We ran r2SCAN meta-GGA on Th4NpS10 (space group I4/m) and found that its maximum sphere-projected spin moment is 2.98 Bohr magnetons.
We ran r2SCAN meta-GGA on AlZnCuNb (space group Pmmm) and found that its bulk modulus is 146 GPa.
When YMg2Rh2 (space group P4/mbm) is calculated with r2SCAN meta-GGA, the absorptive part ε_2 of the interband dielectric function averaged from 800 to 2500 nm is 29.
We ran r2SCAN meta-GGA on FeMn2Ge (space group P4/mmm) and found that its reflectance at 450 nm is 51 %, its reflectance at 550 nm is 57 %, its reflectance at 633 nm is 57 % and its reflectance at 650 nm is 57 %.
When Ga3Na4Si3O12Br sodalite is calculated with r²SCAN+SOC, the valence-band spin-splitting energy is 0.00 meV and the spin splitting Δ_CB is 0.00 meV.
When Sc4GeCSb (space group Cmcm) is calculated with r2SCAN meta-GGA, the V_zz(Ge) is -4.27 ×10²¹ V/m², the germanium electric field gradient (EFG) asymmetry parameter is 0.03, the size of the Ge NMR quadrupolar coupling C_Q is 20.2 MHz, the highest Ge NQR frequency is 3.37 MHz, the V_zz(C) is 0.69 ×10²¹ V/m² and the carbon electric field gradient (EFG) asymmetry parameter is 0.00.
When Rh5CuGa6 (space group Immm) is calculated with r2SCAN meta-GGA, the shortest Cu–Ga bond length is 2.58 angstrom and the shortest Rh–Ga bond length is 2.58 angstrom.
We ran r2SCAN meta-GGA on NbAuS2 (space group P-6m2) and found that its reflectance at 450 nm is 32 %, its reflectance at 550 nm is 38 %, its reflectance at 633 nm is 45 % and its reflectance at 650 nm is 46 %.
We ran r²SCAN+rVV10 on ordered In0.5Al0.5As (space group R3m) and found that its In 5s orbital occupancy per atom is 1.0, its In 5s-band center vs. VBM (occupied states) is -5.97 eV, its In 5p orbital occupancy per atom is 1.7, its Al 3p orbital occupancy per atom is 1.7, its As 4s orbital occupancy per atom is 1.5 and its As 4s-band center vs. VBM (occupied states) is -10.86 eV.
When PdAgK2F6 (space group Fm-3m) is calculated with r2SCAN meta-GGA, the σ_abs/V for a small spherical nanoparticle in water at λ = 400–700 nm is 30 μm²/μm³ and the σ_abs/V for a small spherical nanoparticle in water at λ = 700–1350 nm is 18 μm²/μm³.
We ran r²SCAN+rVV10 on BiIrTe (space group P21/c) and found that its Fermi-level DOS including spin-orbit effects is 0.09 per eV per atom.
When OsHCl6 (space group P-1) is calculated with r²SCAN+rVV10, the effective hole mass 9° away from the [10−1] direction is 1.5 mₑ, the hole mass 16° off the (010) normal is 4.3 mₑ and the effective hole mass 15° away from the [101] direction is 20 mₑ.
When Bi4Ni4Zr3 (space group I-42m) is calculated with r2SCAN meta-GGA, the formation energy per atom is -0.45 eV/atom.
When CuPaGe (space group P-6m2) is calculated with r2SCAN meta-GGA, the Bader partial charge averaged over Pa sites is 1.60 e, the Bader partial charge averaged over Cu sites is -0.67 e and the Bader partial charge averaged over Ge sites is -0.92 e.
When VTiBa2O6 (space group I4/mmm) is calculated with r²SCAN+U, the bulk modulus is 164 GPa.
When ZnAg2SiO4 (space group Pc) is calculated with r2SCAN meta-GGA, the energy separation between the two highest valence bands is 0.00 eV.